a dielectric-dependent hybrid+SOC gives the PbTiO3/PbTi0.75Hf0.25O3 heterojunction (substrate: PbTiO3(001)) a valence band offset (PbTiO3 relative to PbTi0.75Hf0.25O3) of -0.005 eV, a calculated E_g(PbTiO3) of 2.467 eV and a calculated E_g(PbTi0.75Hf0.25O3) of 2.488 eV. r2SCAN with HSE06 band edges predicts that the crystalline HfNb/Al2O3 interface, with 7 interfacial O atoms per nm² (remark: a learned potential made the glass; doubtful) has a Schottky barrier Φ_p of 5.049 eV. r2SCAN+rVV10 gives Pm-3m NiAl(110) on I4/mcm SrS2(100) (remark: this method failed a lab check: work of separation) a work of separation (WoS) of 1.54 J m⁻². a dielectric-dependent hybrid+SOC gives the β-In0.5Al1.5O3/β-Al1.25In0.5Ga0.25O3 heterojunction (substrate: β-Al1.25In0.5Ga0.25O3(−201)) a conduction band offset (β-Al1.25In0.5Ga0.25O3 relative to β-In0.5Al1.5O3) of -0.357 eV, a calculated E_g(β-In0.5Al1.5O3) of 6.095 eV and a calculated E_g(β-Al1.25In0.5Ga0.25O3) of 5.589 eV. r2SCAN+rVV10 predicts that P6/mmm LaCu2(0001) deposited on R-3m GeSb2Te4(0001) (remark: this method failed a lab check: work of separation) has a work of separation (WoS) of 1.60 J m⁻². DFT (r2SCAN) predicts that zinc impurity on the gallium site at the Al(001)/GaAs(001) interface, arsenic-terminated (1.56×10¹⁴ per cm²) (remark: an idealized interface; this method failed its lab check on Si and Ge) has an energy difference ΔE (Ga site in the bulk-like region of GaAs minus main interfacial site) of 0.43 eV, an energy at the Ga site in the sixth atomic layer of GaAs relative to the main interface site of 0.31 eV, a relative energy E_rel at the gallium site in the 4th atomic plane of GaAs (main interface site as reference) of 0.19 eV and an energy at the Ga site in the second atomic layer of GaAs relative to the main interface site of 0.00 eV. r2SCAN+rVV10 with HSE06 band edges predicts that Pnma PtSi(100) on a Cmcm SnSe(010) substrate (remark: this method failed a lab check: a barrier's change between two metals on one substrate) has a Schottky barrier Φ_n of 0.35 eV and a Schottky barrier Φ_p of 0.14 eV. r2SCAN+rVV10 predicts that P63mc ZnO(10-10) on Fm-3m K2Se(111) has a work of separation (WoS) of 0.68 J m⁻², a minimum distance across the interface d_min of 2.48 Å and a dipole-induced potential shift at the interface of 2.29 eV. r2SCAN+rVV10 predicts that an Os(0001) coating on V-terminated cubic perovskite-structured SrVO3(001) has an interfacial cleavage energy of 1.85 J m⁻², a W_adh (upper limit 2 × metal surface energy) of 1.85 J m⁻², a wetting angle of 119 degrees and a vertical distance across the interface of 2.08 Å. r2SCAN+rVV10 predicts that C2/c PrNbO4(22-1) deposited on C2/c MgGeO3(11-1) has a work of separation (WoS) of 1.39 J m⁻², a minimum distance across the interface d_min of 1.93 Å and a dipole-induced potential shift at the interface of 0.90 eV. r2SCAN+rVV10 predicts that P-4m2 InGaP2(100) [zincblende (110)] on P-4m2 AlGaAs2(100) [zincblende (110)] (remark: not checked against measurements) has a valence band offset (InGaP2 relative to AlGaAs2) of -0.07 eV and a conduction band offset (InGaP2 relative to AlGaAs2) of -0.06 eV. r2SCAN with HSE06 band edges gives a Pt3Si/c-BN(110) Schottky contact (remark: this method failed its lab check) a Schottky barrier Φ_n of 2.72 eV and a Schottky barrier Φ_p of 3.06 eV. HSE06+SOC gives the Ga0.375Al0.625N/Ga0.125Al0.875N heterojunction (substrate: AlN(0001)) (remark: this method failed a lab check: barrier for holes) a valence band offset (Ga0.375Al0.625N relative to Ga0.125Al0.875N) of 0.244 eV. r2SCAN+rVV10 with HSE06 band edges gives a Rh(111) coating on Sr-terminated orthorhombic perovskite-structured SrZrO3(010) a Schottky barrier Φ_n of 2.28 eV. DFT (r2SCAN) gives a Ta2Co/diamond(001) Schottky contact a specific interfacial energy of 3.50 J m⁻². HSE06 with r2SCAN's spin-orbit shift gives monolayer WSTe stacked on monolayer W0.5Mo0.5Se2 a calculated E_g(W0.5Mo0.5Se2) of 1.759 eV and a calculated E_g(WSTe) of 1.649 eV. r2SCAN+rVV10 gives Fm-3m Pd(100) on Cmcm Gd3NbO7(010) (remark: this method failed a lab check: work of separation) a work of separation (WoS) of 1.14 J m⁻². r2SCAN+rVV10 with HSE06 band edges gives Fd-3m Bi2Ru2O7(110) on a P42/mnm GeO2(100) substrate (remark: this method failed a lab check: a barrier's change between two metals on one substrate) a Schottky barrier Φ_n of 0.67 eV and a Schottky barrier Φ_p of 3.08 eV. hybrid DFT (HSE06) predicts that copper gallium disulfide (CuGaS2) (I-42d) has a calculated band gap with SOC of 2.19 eV. Measurements on it find a band gap of 2.49 eV (chalcopyrite, direct). r2SCAN+rVV10 with HSE06 band edges predicts that Cccm SrGa2Te4(010) deposited on I41/amd HfSiO4(100) has a valence band offset (SrGa2Te4 relative to HfSiO4) of 3.99 eV and a conduction band offset (SrGa2Te4 relative to HfSiO4) of -2.45 eV. hybrid DFT (HSE06) predicts that palladium contact on GaN, Pd(001)/GaN(0001), with germanium on the gallium site at the interface (1.42×10¹⁴ per cm²) (remark: a lone dopant may differ; an idealized interface; the same calculation in r2SCAN failed its lab check on Si and Ge) has an energy difference ΔE (Ga site in the bulk-like region of GaN minus main interfacial site) of 1.73 eV, an energy to move the dopant from the main interface site to the Ga site in the third atomic layer of GaN of 0.30 eV and an E(Ga site, 1st atomic layer of GaN) − E(main interface site) of 0.00 eV. r2SCAN+rVV10 gives Pnma YScO3(001) on Cmc21 Sr2Nb2O7(010) a work of separation (WoS) of 1.36 J m⁻², a minimum distance across the interface d_min of 2.36 Å and a dipole-induced potential shift at the interface of 0.95 eV. r2SCAN+rVV10 predicts that Pna21 BiInO3(010) deposited on Pbam PbZrO3(100) has a work of separation (WoS) of 0.86 J m⁻², a minimum distance across the interface d_min of 2.13 Å and a dipole-induced potential shift at the interface of -0.48 eV. r2SCAN+rVV10 gives Fm-3m CeO2(111) on Cmcm BaZnOS(001) a work of separation (WoS) of 0.50 J m⁻², a minimum distance across the interface d_min of 2.05 Å and a dipole-induced potential shift at the interface of 0.09 eV. r2SCAN+rVV10 with HSE06 band edges gives Pna21 ZnSiN2(100) deposited on C2/c Nb2O5(001) a valence band offset (ZnSiN2 relative to Nb2O5) of 1.59 eV and a conduction band offset (ZnSiN2 relative to Nb2O5) of 2.37 eV. r2SCAN+rVV10 gives Pnma YCrO3(100) deposited on I-42d CuAlS2(110) a work of separation (WoS) of 1.57 J m⁻², a minimum distance across the interface d_min of 1.78 Å and a dipole-induced potential shift at the interface of -1.21 eV. r2SCAN+rVV10 gives Fd-3m NdMg2(110) deposited on Fd-3m ZnGa2O4(110) (remark: this method failed a lab check: work of separation) a work of separation (WoS) of 3.19 J m⁻². r2SCAN with HSE06 band edges predicts that NbRh on ZnO(10-10) (remark: this method failed its lab check) has a Schottky barrier Φ_n of -0.41 eV and a Schottky barrier Φ_p of 2.91 eV. r2SCAN+rVV10 gives P4/nmm NdOBr(001) deposited on Imma Zn2SnO4(010) [spinel (110)] a work of separation (WoS) of 0.34 J m⁻², a minimum distance across the interface d_min of 3.06 Å and a dipole-induced potential shift at the interface of -0.81 eV. HSE06+SOC gives the ZnSe/Ga0.75In0.25As heterojunction (substrate: GaAs(110)) (remark: this method failed a lab check: barrier for electrons) a conduction band offset (Ga0.75In0.25As relative to ZnSe) of -0.241 eV. hybrid DFT (HSE06) gives F-43m AlSb(100) deposited on P-4m2 InGaSb2(001) [zincblende (100)], lattice match 4 (remark: not checked against measurements) a valence band offset (AlSb relative to InGaSb2) of -0.58 eV and a conduction band offset (AlSb relative to InGaSb2) of 0.86 eV. r2SCAN+rVV10 gives C2/c V2Se9(110) on I-4 Hg2GeSe4(001) a work of separation (WoS) of 0.26 J m⁻², a minimum distance across the interface d_min of 2.80 Å and a dipole-induced potential shift at the interface of -0.17 eV.